Formula	Space group	Theory	Result
Nb2Mo3Ni7P11S2	P3m1	r2SCAN	E$_f$ -0.7 eV per atom
ordered Mg$_{0.5}$Zn$_{1.5}$GaSbN$_4$	P1	r²SCAN+rVV10	theoretical density 5.96 g/cm³; cohesive energy per atom 3.88 eV per atom